DFT results

Q: What does r2SCAN give for the Pt_Ir defect in Ta₃Ir [Pm-3n] (substitution level 1/8) (remark: doubtful)?
A: The substitution energy is 0.21 eV.

Task: estimate the rVV10 result for the Se_Sn defect in 2H-tin disulfide [P-3m1] (substitution level 1/9).
Answer: substitution energy 2.02 eV

Q: What does r2SCAN give for the Zr_Ta defect (site 2 of 2) in TaNbP₂ [C2] (substitution level 1/9)?
A: The substitution energy is -0.46 eV.

Q: What does PBEsol give for the Pb_Sn defect in Ag₇Sn [Fm-3m] (substitution level 1/4)?
A: The substitution energy is 0.65 eV.

Task: estimate the r²SCAN+rVV10 result for the Y_Sc defect in ScInTe₃ [Cc] (substitution level 1/6).
Answer: substitution energy -0.53 eV

Task: estimate the r2SCAN result for the P_B defect in orthorhombic ruthenium diboride (substitution level 1/16).
Answer: substitution energy 1.51 eV

Q: What does r2SCAN give for the Re_Si defect in hexagonal pentaniobium trisilicide (substitution level 1/12)?
A: The substitution energy is 2.11 eV.

Q: What does PBEsol give for the S_N defect (site 1 of 4) in TiNbW₄N₆ [Pmm2] (substitution level 1/12)?
A: The substitution energy is 2.17 eV.

Task: estimate the SevenNet-0 (machine-learned potential) result for Pt substituting for Si in Mn3Si [Fm-3m] (1 in 8).
Answer: substitution energy 1.51 eV

Task: estimate the PBEsol result for Ni substituting for Au in Sr5Au2Ag [Fmmm] (1 in 8).
Answer: substitution energy 1.73 eV

Task: estimate the HSE06 result for the Pb_In defect (site 1 of 3) in In₃Ga₃As₂Sb₄ [P3m1] (substitution level 1/9) (remark: doubtful: it includes the strain energy of another functional's geometry).
Answer: substitution energy 1.16 eV

Task: estimate the PBEsol result for the Cr_Fe defect in H₄FeO₂Br₂ [C2/m] (substitution level 1/5).
Answer: substitution energy -0.72 eV

Task: estimate the HSE06 result for Cd substituting for In in InBiO2 [R-3m] (1 in 7) (remark: doubtful).
Answer: substitution energy 0.94 eV

Task: estimate the LDA result for the As_Te defect (site 1 of 2) in In₄Te₂SeS [R3m] (substitution level 1/8) (remark: doubtful: it includes the strain energy of another functional's geometry).
Answer: substitution energy 1.05 eV

Q: What does HSE06 give for the Ru_Ir defect in arsenopyrite-type iridium pernitride (substitution level 1/12) (remark: doubtful: it includes the strain energy of another functional's geometry)?
A: The substitution energy is 0.31 eV.

Task: estimate the vdW-DF2 result for Cl substituting for F in SnFBr [P21/m] (1 in 12) (remark: doubtful: it includes the strain energy of another functional's geometry).
Answer: substitution energy 2.43 eV

Q: What does optB88-vdW give for the I_Se defect in Cs₂AgNbSe₄ [C2/c] (substitution level 1/16) (remark: doubtful: it includes the strain energy of another functional's geometry)?
A: The substitution energy is 0.72 eV.

Task: estimate the r2SCAN result for the In_Zn defect (site 6 of 7) in MgZn₇Se₂Te₆ [Cm] (substitution level 1/14).
Answer: substitution energy 1.18 eV

Q: What does HSE06 give for Au substituting for Rh (next to 7 Mg, 6 Rh and 1 V) in Mg3VRh4 [R-3m] (1 in 16)?
A: The substitution energy is 0.53 eV.

Q: What does PBEsol give for the Te_Se defect in YScSe₂ [R-3m] (substitution level 1/14)?
A: The substitution energy is 1.10 eV.

Q: What does PET-OMat-S (machine-learned potential) give for Zr substituting for Ta (site 1 of 4) in Ta5Mo3 [I4mm] (1 in 20)?
A: The substitution energy is 0.56 eV.

Task: estimate the HSE06 result for Br substituting for Te in Cu2HgSnTe4 [I-42m] (1 in 16).
Answer: substitution energy 0.27 eV

Task: estimate the r²SCAN+D3(BJ)-ATM result for the N_O defect (1-fold site) in SrCaS₂O₈ [P-3m1] (substitution level 1/24).
Answer: substitution energy 5.41 eV

Q: What does LDA give for W substituting for Sn in Cu2ZnSnS4 [I-42m] (1 in 5) (remark: doubtful: it includes the strain energy of another functional's geometry)?
A: The substitution energy is 1.44 eV.

Q: What does PBEsol give for the Ga_Al defect in Sc₃CoAl₃Sn₂ [P31m] (substitution level 1/9)?
A: The substitution energy is 0.06 eV.

Task: estimate the r2SCAN result for Se substituting for Sb in Al6PAs4Sb [Pm] (1 in 4) (remark: doubtful).
Answer: substitution energy -0.59 eV

Task: estimate the BEEF-vdW result for Al substituting for Zn (next to 4 Au and 4 Zn) in ZrAuZn2 [F-43m] (1 in 16) (remark: doubtful: it includes the strain energy of another functional's geometry).
Answer: substitution energy -0.08 eV

Q: What does AM05 give for the Ge_C defect in Nb₄AlSnC₂ [P-6m2] (substitution level 1/8) (remark: doubtful: it includes the strain energy of another functional's geometry)?
A: The substitution energy is 3.65 eV.

Q: What does r2SCAN give for the In_Ge defect in Ta₂V₂GeSi [P4mm] (substitution level 1/4)?
A: The substitution energy is 2.25 eV.

Q: What does vdW-DF2 give for Zn substituting for Sb in Rb3SbF6 [R3] (1 in 4) (remark: doubtful: it includes the strain energy of another functional's geometry)?
A: The substitution energy is 1.08 eV.

Q: What does r2SCAN give for the Ir_Pt defect (next to 2 Ga and 10 Pt) in Pt₈Ga [I4/mmm] (substitution level 1/24) (remark: doubtful)?
A: The substitution energy is 0.49 eV.

Task: estimate the r²SCAN+rVV10 result for the Pt_Ag defect in AgCuAsO₄ [I-4] (substitution level 1/4).
Answer: substitution energy 1.44 eV